Relaxed structures from a DFT study of atomic H adsorbed on Si-terminated NbSi2(10-12) precovered with 9.8 H per nm²

They can include metastable forms and reference structures, such as a clean host or a free molecule. Learned potentials proposed many of the starting structures, and made any amorphous part.

A slab (H15Nb27Si60), relaxed in rev-vdW-DF2 with the first 45 atoms held:
102
Lattice="14.3393 0 0 -4.658 10.7008 0 0 0 22.5" pbc="T T F"
Si 10.837 1.617 6
Si 6.56 2.243 6.037
Si -0.275 5.184 6
Si 9.787 5.81 6.037
Si 2.952 8.751 6
Si -1.325 9.377 6.037
Si 13.782 0.504 6.487
Si 2.67 4.071 6.487
Si 5.897 7.638 6.487
Nb 8.364 0.541 6.881
Si 4.105 1.081 6.863
Nb 11.592 4.108 6.881
Si 7.332 4.648 6.863
Nb 0.479 7.674 6.881
Si 10.559 8.215 6.863
Nb 0.284 2.986 7.313
Nb 3.511 6.553 7.313
Nb 6.738 10.12 7.313
Nb 1.702 0.082 7.744
Nb 4.929 3.648 7.744
Nb 8.156 7.215 7.744
Si 9.119 3.031 7.763
Si -1.993 6.598 7.763
Si 1.234 10.165 7.763
Si 12.238 1.901 8.138
Si 1.126 5.468 8.138
Si 4.353 9.035 8.138
Si 6.803 2.023 8.588
Si 2.526 2.649 8.626
Si 10.03 5.59 8.588
Si 5.753 6.216 8.626
Si -1.082 9.157 8.588
Si 8.981 9.783 8.626
Si 9.748 0.911 9.076
Si -1.364 4.478 9.076
Si 1.863 8.045 9.076
Nb 4.331 0.947 9.47
Si 0.071 1.487 9.451
Nb 7.558 4.514 9.47
Si 3.298 5.054 9.451
Nb 10.785 8.081 9.47
Si 6.525 8.621 9.451
Nb 10.589 3.393 9.901
Nb -0.523 6.96 9.901
Nb 2.704 10.526 9.901
Nb 11.998 0.493 10.306
Si 5.083 3.435 10.328
Nb 0.894 4.057 10.301
Si 8.308 7.015 10.327
Nb 4.114 7.626 10.281
Si -2.813 10.567 10.33
Si 8.219 2.287 10.69
Si 11.456 5.859 10.704
Si 0.328 9.426 10.7
Si 2.716 2.41 11.212
Si 12.84 3.054 11.188
Si 5.927 6.005 11.228
Si 1.724 6.618 11.183
Si 9.164 9.553 11.204
Si 4.964 10.192 11.179
Si 8.968 4.882 11.643
Si 5.681 1.349 11.726
Si -2.187 8.463 11.686
Nb 0.278 1.355 12.007
Nb 3.502 4.935 12.027
Si 10.474 1.844 12.122
Si -0.635 5.409 12.131
Nb 6.714 8.477 12.087
Si 2.563 8.998 12.112
Nb 6.596 3.812 12.444
Nb 3.322 0.207 12.514
Nb 9.824 7.354 12.488
Nb 0.103 7.956 12.85
Si 12.224 0.191 12.919
Nb 7.964 0.831 12.852
Si 1.13 3.739 12.908
Nb 11.22 4.387 12.853
Si 4.256 7.332 12.875
Si 7.519 6.275 13.146
Si 4.179 2.745 13.157
Si -3.681 9.909 13.187
Si 8.916 3.164 13.467
Si -2.186 6.718 13.493
Si 1.008 10.292 13.499
Si 1.702 5.949 13.746
Si 4.889 9.505 13.749
Si 12.842 2.353 13.771
H 6.84 7.632 13.829
H 8.926 6.502 14.025
H -2.183 9.994 14.016
H 3.559 1.558 14.061
H 6.865 5.169 14.1
H 10.048 8.708 14.061
H 9.15 0.403 14.234
H 1.285 7.533 14.234
H 12.374 3.915 14.251
H 6.696 0.409 14.44
H 9.935 3.962 14.436
H -1.163 7.519 14.447
H 13.112 2.103 15.232
H 1.964 5.684 15.207
H 5.088 9.214 15.213

A slab (H15Nb27Si60), relaxed in rev-vdW-DF2 with the first 45 atoms held:
102
Lattice="14.3393 0 0 -4.658 10.7008 0 0 0 22.5" pbc="T T F"
Si 10.837 1.617 6
Si 6.56 2.243 6.037
Si -0.275 5.184 6
Si 9.787 5.81 6.037
Si 2.952 8.751 6
Si -1.325 9.377 6.037
Si 13.782 0.504 6.487
Si 2.67 4.071 6.487
Si 5.897 7.638 6.487
Nb 8.364 0.541 6.881
Si 4.105 1.081 6.863
Nb 11.592 4.108 6.881
Si 7.332 4.648 6.863
Nb 0.479 7.674 6.881
Si 10.559 8.215 6.863
Nb 0.284 2.986 7.313
Nb 3.511 6.553 7.313
Nb 6.738 10.12 7.313
Nb 1.702 0.082 7.744
Nb 4.929 3.648 7.744
Nb 8.156 7.215 7.744
Si 9.119 3.031 7.763
Si -1.993 6.598 7.763
Si 1.234 10.165 7.763
Si 12.238 1.901 8.138
Si 1.126 5.468 8.138
Si 4.353 9.035 8.138
Si 6.803 2.023 8.588
Si 2.526 2.649 8.626
Si 10.03 5.59 8.588
Si 5.753 6.216 8.626
Si -1.082 9.157 8.588
Si 8.981 9.783 8.626
Si 9.748 0.911 9.076
Si -1.364 4.478 9.076
Si 1.863 8.045 9.076
Nb 4.331 0.947 9.47
Si 0.071 1.487 9.451
Nb 7.558 4.514 9.47
Si 3.298 5.054 9.451
Nb 10.785 8.081 9.47
Si 6.525 8.621 9.451
Nb 10.589 3.393 9.901
Nb -0.523 6.96 9.901
Nb 2.704 10.526 9.901
Nb 12.004 0.477 10.313
Si 5.081 3.449 10.331
Nb 0.882 4.061 10.286
Si 8.312 7.004 10.323
Nb 4.11 7.623 10.305
Si -2.798 10.58 10.332
Si 8.23 2.281 10.705
Si 11.451 5.848 10.698
Si 0.324 9.409 10.696
Si 2.696 2.449 11.235
Si 12.823 3.05 11.183
Si 5.924 5.999 11.233
Si 1.73 6.603 11.166
Si 9.173 9.552 11.218
Si 4.964 10.173 11.201
Si 5.748 1.328 11.63
Si 8.993 4.856 11.646
Si -2.147 8.512 11.68
Nb 0.293 1.377 12.033
Si 10.483 1.832 12.119
Nb 3.495 4.916 12.072
Si -0.668 5.43 12.09
Nb 6.736 8.477 12.082
Si 2.538 9.002 12.06
Nb 3.379 0.272 12.458
Nb 6.615 3.797 12.494
Nb 9.832 7.354 12.48
Nb 7.978 0.795 12.857
Si 1.037 3.803 12.91
Nb 11.215 4.392 12.94
Si 4.176 7.351 12.927
Nb 0.073 7.962 12.903
Si 12.261 0.159 12.97
Si 4.3 2.723 13.142
Si 7.536 6.28 13.123
Si -3.672 9.863 13.138
Si 8.923 3.114 13.493
Si -2.22 6.744 13.517
Si 0.995 10.289 13.518
Si 12.733 2.435 13.578
H 3.612 4.059 13.824
Si 1.658 6.015 13.751
H 6.837 7.614 13.824
Si 4.952 9.438 13.8
H 5.708 2.946 14.023
H 8.957 6.484 14.008
H 9.988 8.677 14.018
H 3.653 1.606 14.092
H 6.86 5.158 14.059
H 9.079 0.262 14.284
H -2.284 5.334 14.431
H 1.045 8.759 14.361
H 6.675 0.359 14.475
H 9.936 3.919 14.46
H -1.174 7.48 14.486
H 1.988 5.821 15.213
H 5.26 9.207 15.257

A slab (H15Nb27Si60), relaxed in rev-vdW-DF2 with the first 45 atoms held:
102
Lattice="14.3393 0 0 -4.658 10.7008 0 0 0 22.5" pbc="T T F"
Si 10.837 1.617 6
Si 6.56 2.243 6.037
Si -0.275 5.184 6
Si 9.787 5.81 6.037
Si 2.952 8.751 6
Si -1.325 9.377 6.037
Si 13.782 0.504 6.487
Si 2.67 4.071 6.487
Si 5.897 7.638 6.487
Nb 8.364 0.541 6.881
Si 4.105 1.081 6.863
Nb 11.592 4.108 6.881
Si 7.332 4.648 6.863
Nb 0.479 7.674 6.881
Si 10.559 8.215 6.863
Nb 0.284 2.986 7.313
Nb 3.511 6.553 7.313
Nb 6.738 10.12 7.313
Nb 1.702 0.082 7.744
Nb 4.929 3.648 7.744
Nb 8.156 7.215 7.744
Si 9.119 3.031 7.763
Si -1.993 6.598 7.763
Si 1.234 10.165 7.763
Si 12.238 1.901 8.138
Si 1.126 5.468 8.138
Si 4.353 9.035 8.138
Si 6.803 2.023 8.588
Si 2.526 2.649 8.626
Si 10.03 5.59 8.588
Si 5.753 6.216 8.626
Si -1.082 9.157 8.588
Si 8.981 9.783 8.626
Si 9.748 0.911 9.076
Si -1.364 4.478 9.076
Si 1.863 8.045 9.076
Nb 4.331 0.947 9.47
Si 0.071 1.487 9.451
Nb 7.558 4.514 9.47
Si 3.298 5.054 9.451
Nb 10.785 8.081 9.47
Si 6.525 8.621 9.451
Nb 10.589 3.393 9.901
Nb -0.523 6.96 9.901
Nb 2.704 10.526 9.901
Nb 12.006 0.476 10.309
Si 5.083 3.445 10.329
Nb 0.884 4.057 10.284
Si 8.309 7.005 10.323
Nb 4.113 7.623 10.303
Si -2.803 10.578 10.33
Si 8.229 2.286 10.698
Si 11.451 5.845 10.697
Si 0.331 9.416 10.692
Si 2.698 2.439 11.229
Si 12.821 3.049 11.181
Si 5.927 5.997 11.23
Si 1.728 6.609 11.181
Si 9.166 9.544 11.214
Si 4.968 10.178 11.191
Si 5.741 1.316 11.645
Si 8.992 4.859 11.646
Si -2.165 8.509 11.677
Nb 0.284 1.369 12.03
Si 10.485 1.837 12.113
Nb 3.493 4.91 12.076
Si -0.67 5.435 12.088
Nb 6.727 8.474 12.086
Si 2.558 8.989 12.105
Nb 3.371 0.254 12.453
Nb 6.61 3.795 12.494
Nb 9.828 7.352 12.481
Nb 7.991 0.814 12.847
Si 1.016 3.778 12.887
Nb 11.215 4.393 12.94
Si 4.236 7.332 12.908
Nb 0.075 7.947 12.859
Si 12.253 0.156 12.966
Si 4.296 2.716 13.143
Si 7.532 6.283 13.127
Si -3.696 9.866 13.14
Si 8.926 3.125 13.49
Si -2.225 6.759 13.519
Si 1.017 10.295 13.482
Si 12.72 2.425 13.575
H 3.611 4.068 13.824
Si 1.693 5.927 13.763
H 6.85 7.619 13.836
Si 4.896 9.458 13.78
H 5.704 2.945 14.025
H 8.959 6.478 14.008
H 9.97 8.681 14.021
H 3.639 1.613 14.098
H 6.86 5.155 14.059
H 9.116 0.334 14.264
H 1.238 7.502 14.258
H 6.702 0.399 14.433
H -2.275 5.349 14.427
H 9.936 3.924 14.464
H -1.205 7.549 14.47
H 1.937 5.654 15.223
H 5.17 9.206 15.239

A slab (H16Nb27Si60), relaxed in rev-vdW-DF2 with the first 45 atoms held:
103
Lattice="14.3393 0 0 -4.658 10.7008 0 0 0 22.5" pbc="T T F"
Si 10.837 1.617 6
Si 6.56 2.243 6.037
Si -0.275 5.184 6
Si 9.787 5.81 6.037
Si 2.952 8.751 6
Si -1.325 9.377 6.037
Si 13.782 0.504 6.487
Si 2.67 4.071 6.487
Si 5.897 7.638 6.487
Nb 8.364 0.541 6.881
Si 4.105 1.081 6.863
Nb 11.592 4.108 6.881
Si 7.332 4.648 6.863
Nb 0.479 7.674 6.881
Si 10.559 8.215 6.863
Nb 0.284 2.986 7.313
Nb 3.511 6.553 7.313
Nb 6.738 10.12 7.313
Nb 1.702 0.082 7.744
Nb 4.929 3.648 7.744
Nb 8.156 7.215 7.744
Si 9.119 3.031 7.763
Si -1.993 6.598 7.763
Si 1.234 10.165 7.763
Si 12.238 1.901 8.138
Si 1.126 5.468 8.138
Si 4.353 9.035 8.138
Si 6.803 2.023 8.588
Si 2.526 2.649 8.626
Si 10.03 5.59 8.588
Si 5.753 6.216 8.626
Si -1.082 9.157 8.588
Si 8.981 9.783 8.626
Si 9.748 0.911 9.076
Si -1.364 4.478 9.076
Si 1.863 8.045 9.076
Nb 4.331 0.947 9.47
Si 0.071 1.487 9.451
Nb 7.558 4.514 9.47
Si 3.298 5.054 9.451
Nb 10.785 8.081 9.47
Si 6.525 8.621 9.451
Nb 10.589 3.393 9.901
Nb -0.523 6.96 9.901
Nb 2.704 10.526 9.901
Nb 12.007 0.484 10.314
Si 5.081 3.447 10.33
Nb 0.886 4.056 10.277
Si 8.3 7.004 10.324
Nb 4.113 7.622 10.294
Si -2.803 10.568 10.329
Si 8.232 2.283 10.7
Si 11.45 5.859 10.698
Si 0.33 9.421 10.687
Si 2.701 2.438 11.224
Si 12.838 3.044 11.187
Si 5.92 5.997 11.232
Si 1.732 6.614 11.17
Si 9.168 9.546 11.219
Si 4.964 10.177 11.186
Si 5.741 1.318 11.644
Si 8.966 4.858 11.649
Si -2.188 8.488 11.718
Nb 0.282 1.365 12.026
Si 10.477 1.834 12.127
Nb 3.48 4.905 12.083
Si -0.656 5.42 12.118
Nb 6.721 8.467 12.085
Si 2.566 8.989 12.106
Nb 3.368 0.249 12.445
Nb 6.603 3.793 12.497
Nb 9.814 7.336 12.473
Nb 7.99 0.815 12.849
Nb 0.087 7.966 12.848
Si 12.235 0.183 12.927
Si 1.037 3.757 12.873
Nb 11.222 4.385 12.853
Si 4.244 7.33 12.898
Si 4.29 2.713 13.146
Si 7.517 6.276 13.131
Si -3.706 9.873 13.152
Si 8.934 3.139 13.495
Si -2.203 6.718 13.495
Si 1.021 10.303 13.476
Si 1.657 5.938 13.744
Si 12.819 2.35 13.767
H 3.615 4.07 13.83
H 6.85 7.629 13.834
Si 4.899 9.459 13.775
H 5.701 2.936 14.024
H 8.921 6.485 14.017
H 9.984 8.667 14.021
H 3.633 1.61 14.098
H 6.836 5.153 14.06
H 1.268 7.539 14.233
H 9.126 0.337 14.257
H 12.372 3.92 14.25
H 6.703 0.401 14.436
H 9.951 3.952 14.448
H -1.181 7.541 14.438
H 13.128 2.115 15.222
H 1.86 5.645 15.207
H 5.159 9.203 15.236

A slab (H16Nb27Si60), relaxed in rev-vdW-DF2 with the first 45 atoms held:
103
Lattice="14.3393 0 0 -4.658 10.7008 0 0 0 22.5" pbc="T T F"
Si 10.837 1.617 6
Si 6.56 2.243 6.037
Si -0.275 5.184 6
Si 9.787 5.81 6.037
Si 2.952 8.751 6
Si -1.325 9.377 6.037
Si 13.782 0.504 6.487
Si 2.67 4.071 6.487
Si 5.897 7.638 6.487
Nb 8.364 0.541 6.881
Si 4.105 1.081 6.863
Nb 11.592 4.108 6.881
Si 7.332 4.648 6.863
Nb 0.479 7.674 6.881
Si 10.559 8.215 6.863
Nb 0.284 2.986 7.313
Nb 3.511 6.553 7.313
Nb 6.738 10.12 7.313
Nb 1.702 0.082 7.744
Nb 4.929 3.648 7.744
Nb 8.156 7.215 7.744
Si 9.119 3.031 7.763
Si -1.993 6.598 7.763
Si 1.234 10.165 7.763
Si 12.238 1.901 8.138
Si 1.126 5.468 8.138
Si 4.353 9.035 8.138
Si 6.803 2.023 8.588
Si 2.526 2.649 8.626
Si 10.03 5.59 8.588
Si 5.753 6.216 8.626
Si -1.082 9.157 8.588
Si 8.981 9.783 8.626
Si 9.748 0.911 9.076
Si -1.364 4.478 9.076
Si 1.863 8.045 9.076
Nb 4.331 0.947 9.47
Si 0.071 1.487 9.451
Nb 7.558 4.514 9.47
Si 3.298 5.054 9.451
Nb 10.785 8.081 9.47
Si 6.525 8.621 9.451
Nb 10.589 3.393 9.901
Nb -0.523 6.96 9.901
Nb 2.704 10.526 9.901
Nb 12 0.489 10.306
Si 5.079 3.438 10.336
Nb 0.886 4.059 10.289
Si 8.305 7.007 10.331
Nb 4.114 7.625 10.287
Si -2.806 10.571 10.335
Si 8.219 2.283 10.704
Si 11.452 5.859 10.705
Si 0.328 9.424 10.703
Si 2.716 2.415 11.199
Si 12.84 3.053 11.188
Si 5.923 5.991 11.233
Si 1.72 6.615 11.177
Si 9.166 9.553 11.208
Si 4.962 10.183 11.188
Si 5.686 1.334 11.699
Si 8.953 4.861 11.658
Si -2.184 8.469 11.688
Nb 0.286 1.359 12.006
Nb 3.496 4.922 12.004
Si 10.473 1.839 12.122
Si -0.632 5.403 12.13
Nb 6.721 8.472 12.089
Si 2.56 8.997 12.105
Nb 3.333 0.224 12.533
Nb 6.567 3.791 12.537
Nb 9.823 7.35 12.492
Nb 7.981 0.814 12.847
Nb 0.105 7.953 12.848
Si 12.226 0.186 12.916
Si 1.128 3.738 12.898
Nb 11.219 4.383 12.853
Si 4.232 7.323 12.891
Si 7.52 6.285 13.146
Si 4.208 2.785 13.2
Si -3.669 9.909 13.187
Si 8.927 3.139 13.498
Si -2.18 6.714 13.49
Si 1.021 10.291 13.507
Si 1.731 5.953 13.743
Si 12.843 2.348 13.768
H 6.846 7.644 13.839
Si 4.894 9.466 13.766
H 5.711 2.893 14.037
H 8.926 6.507 14.033
H -2.178 10.007 14.031
H 3.609 1.613 14.104
H 6.868 5.17 14.097
H 10.055 8.712 14.062
H 9.153 0.357 14.233
H 12.388 3.919 14.24
H 1.295 7.533 14.228
H 9.952 3.946 14.449
H -1.157 7.514 14.447
H 6.716 0.383 14.451
H 13.109 2.102 15.23
H 1.958 5.678 15.207
H 5.128 9.2 15.23

A slab (H16Nb27Si60), relaxed in rev-vdW-DF2 with the first 45 atoms held:
103
Lattice="14.3393 0 0 -4.658 10.7008 0 0 0 22.5" pbc="T T F"
Si 10.837 1.617 6
Si 6.56 2.243 6.037
Si -0.275 5.184 6
Si 9.787 5.81 6.037
Si 2.952 8.751 6
Si -1.325 9.377 6.037
Si 13.782 0.504 6.487
Si 2.67 4.071 6.487
Si 5.897 7.638 6.487
Nb 8.364 0.541 6.881
Si 4.105 1.081 6.863
Nb 11.592 4.108 6.881
Si 7.332 4.648 6.863
Nb 0.479 7.674 6.881
Si 10.559 8.215 6.863
Nb 0.284 2.986 7.313
Nb 3.511 6.553 7.313
Nb 6.738 10.12 7.313
Nb 1.702 0.082 7.744
Nb 4.929 3.648 7.744
Nb 8.156 7.215 7.744
Si 9.119 3.031 7.763
Si -1.993 6.598 7.763
Si 1.234 10.165 7.763
Si 12.238 1.901 8.138
Si 1.126 5.468 8.138
Si 4.353 9.035 8.138
Si 6.803 2.023 8.588
Si 2.526 2.649 8.626
Si 10.03 5.59 8.588
Si 5.753 6.216 8.626
Si -1.082 9.157 8.588
Si 8.981 9.783 8.626
Si 9.748 0.911 9.076
Si -1.364 4.478 9.076
Si 1.863 8.045 9.076
Nb 4.331 0.947 9.47
Si 0.071 1.487 9.451
Nb 7.558 4.514 9.47
Si 3.298 5.054 9.451
Nb 10.785 8.081 9.47
Si 6.525 8.621 9.451
Nb 10.589 3.393 9.901
Nb -0.523 6.96 9.901
Nb 2.704 10.526 9.901
Nb 11.998 0.491 10.287
Si 5.078 3.441 10.331
Nb 0.887 4.058 10.286
Si 8.307 7.005 10.336
Nb 4.115 7.623 10.305
Si -2.805 10.572 10.337
Si 8.225 2.292 10.705
Si 11.441 5.857 10.703
Si 0.333 9.416 10.704
Si 2.696 2.424 11.233
Si 12.833 3.048 11.176
Si 5.939 5.986 11.208
Si 1.735 6.616 11.187
Si 9.17 9.549 11.199
Si 4.956 10.187 11.187
Si 5.727 1.295 11.658
Si 8.928 4.903 11.688
Si -2.199 8.469 11.699
Nb 0.27 1.355 12.003
Nb 6.741 8.494 12.006
Si 10.48 1.836 12.129
Nb 3.493 4.905 12.091
Si -0.666 5.429 12.106
Si 2.588 8.972 12.121
Nb 3.341 0.225 12.537
Nb 6.597 3.783 12.492
Nb 9.788 7.357 12.533
Nb 11.218 4.386 12.847
Nb 0.097 7.947 12.847
Si 12.238 0.172 12.896
Nb 7.992 0.816 12.853
Si 1.008 3.753 12.889
Si 4.342 7.321 12.915
Si 4.294 2.719 13.146
Si 7.444 6.343 13.187
Si -3.677 9.919 13.199
Si 8.932 3.148 13.489
Si -2.205 6.724 13.507
Si 1.043 10.273 13.497
Si 12.842 2.386 13.743
H 3.618 4.076 13.84
Si 1.659 5.898 13.766
Si 4.956 9.483 13.767
H 5.699 2.937 14.034
H 8.936 6.437 14.03
H -2.172 10.024 14.034
H 3.644 1.603 14.098
H 6.83 5.146 14.062
H 10.064 8.749 14.104
H 9.166 0.359 14.239
H 12.408 3.969 14.227
H 1.278 7.501 14.23
H 6.722 0.38 14.449
H 9.956 3.946 14.447
H -1.169 7.517 14.451
H 13.077 2.114 15.206
H 1.893 5.635 15.231
H 5.226 9.238 15.228

A slab (H16Nb27Si60), relaxed in rev-vdW-DF2 with the first 45 atoms held:
103
Lattice="14.3393 0 0 -4.658 10.7008 0 0 0 22.5" pbc="T T F"
Si 10.837 1.617 6
Si 6.56 2.243 6.037
Si -0.275 5.184 6
Si 9.787 5.81 6.037
Si 2.952 8.751 6
Si -1.325 9.377 6.037
Si 13.782 0.504 6.487
Si 2.67 4.071 6.487
Si 5.897 7.638 6.487
Nb 8.364 0.541 6.881
Si 4.105 1.081 6.863
Nb 11.592 4.108 6.881
Si 7.332 4.648 6.863
Nb 0.479 7.674 6.881
Si 10.559 8.215 6.863
Nb 0.284 2.986 7.313
Nb 3.511 6.553 7.313
Nb 6.738 10.12 7.313
Nb 1.702 0.082 7.744
Nb 4.929 3.648 7.744
Nb 8.156 7.215 7.744
Si 9.119 3.031 7.763
Si -1.993 6.598 7.763
Si 1.234 10.165 7.763
Si 12.238 1.901 8.138
Si 1.126 5.468 8.138
Si 4.353 9.035 8.138
Si 6.803 2.023 8.588
Si 2.526 2.649 8.626
Si 10.03 5.59 8.588
Si 5.753 6.216 8.626
Si -1.082 9.157 8.588
Si 8.981 9.783 8.626
Si 9.748 0.911 9.076
Si -1.364 4.478 9.076
Si 1.863 8.045 9.076
Nb 4.331 0.947 9.47
Si 0.071 1.487 9.451
Nb 7.558 4.514 9.47
Si 3.298 5.054 9.451
Nb 10.785 8.081 9.47
Si 6.525 8.621 9.451
Nb 10.589 3.393 9.901
Nb -0.523 6.96 9.901
Nb 2.704 10.526 9.901
Nb 12 0.484 10.292
Si 5.075 3.438 10.335
Nb 0.887 4.058 10.301
Si 8.312 7.001 10.331
Nb 4.122 7.622 10.292
Si -2.805 10.58 10.329
Si 8.214 2.287 10.7
Si 11.458 5.851 10.684
Si 0.34 9.425 10.7
Si 2.711 2.417 11.201
Si 12.852 3.047 11.185
Si 1.721 6.608 11.178
Si 9.148 9.57 11.236
Si 4.958 10.173 11.182
Si 5.942 5.99 11.261
Si -2.131 8.454 11.642
Si 5.701 1.335 11.692
Si 8.956 4.87 11.668
Nb 3.5 4.919 12
Nb 0.273 1.337 12.087
Si 10.45 1.852 12.105
Si -0.628 5.396 12.126
Nb 6.712 8.476 12.089
Si 2.559 8.993 12.103
Nb 9.852 7.36 12.414
Nb 3.37 0.224 12.493
Nb 6.553 3.78 12.531
Nb 7.988 0.814 12.844
Nb 11.203 4.388 12.848
Nb 0.114 7.953 12.848
Si 12.132 0.201 12.895
Si 1.118 3.753 12.919
Si 4.219 7.329 12.894
Si 7.549 6.297 13.15
Si -3.596 9.825 13.142
Si 4.2 2.777 13.188
Si 8.906 3.145 13.492
Si -2.175 6.72 13.457
Si 1.035 10.286 13.506
H 0.395 0.496 13.828
Si 12.788 2.335 13.771
Si 1.731 5.92 13.77
H 6.77 7.615 13.829
Si 4.903 9.467 13.771
H 5.7 2.868 14.026
H -2.188 10.06 14.021
H 3.583 1.585 14.066
H 6.894 5.17 14.092
H 10.087 8.71 14.094
H 9.157 0.353 14.234
H 12.353 3.918 14.249
H 1.258 7.479 14.254
H 6.726 0.382 14.45
H 9.934 3.974 14.428
H -1.167 7.527 14.43
H 13.039 2.079 15.233
H 2.01 5.669 15.228
H 5.149 9.204 15.233
